DFT results

DFT-PBEsol predicts that the (11-1) face of Ta35WN18 (Cm) has a surface energy σ of 3.11 J m-2. r2SCAN+rVV10 gives the (10-10) face of potassium tetracyanocuprate(I) (R3c) a surface energy σ of 0.37 J m-2. DFT-r2SCAN gives the (0001) face of Hf5Sn3 (P63/mcm) a surface energy σ of 1.62 J m-2. DFT-r2SCAN predicts that the (113) face of CrFe2Co4Pt9 (P4/mmm) has a surface energy σ of 1.95 J m-2. DFT-r2SCAN gives the (001) face of FeB-type zirconium monogermanide a surface energy σ of 1.41 J m-2. DFT-r2SCAN predicts that the (201) face of LaFe4P2 (P42/mnm) has a surface energy σ of 1.44 J m-2. DFT-r2SCAN gives the (122) face of Li2MgNi2CuAs3 (Amm2) (NM calculation) a surface energy σ of 0.94 J m-2. DFT-r2SCAN predicts that the (100) surface of YZrNi2 (P21/m) (no spin) has a surface energy σ of 1.28 J m-2. DFT-r2SCAN gives the (10-10) face of La5Si3 (P63/mcm) a surface energy σ of 0.90 J m-2. DFT-PBEsol predicts that the (10-14) face of Zr4W3Re5 (R-3m) has a surface energy σ of 3.21 J m-2. r2SCAN+rVV10 predicts that the (211) face of Cs2CaO2 (Ibam) has a surface energy σ of 0.46 J m-2. vdW-DF-cx gives the (0001) face of Sc2NH2 (R-3m) a surface energy σ of 0.15 J m-2. DFT-PBEsol gives the (112) face of BeAl2C2 (I-42d) (remark: may be polar) a surface energy σ of 2.30 J m-2. DFT-r2SCAN gives the (001) surface of Sc8Mg4Hf4As15Te (P4mm) a surface energy σ of 0.58 J m-2. DFT-r2SCAN predicts that the (01-11) surface of Mn4ScN5 (P3m1) has a surface energy σ of 1.50 J m-2. DFT-r2SCAN gives the (20-21) face of OsIr3 (P63/mmc) a surface energy σ of 2.80 J m-2.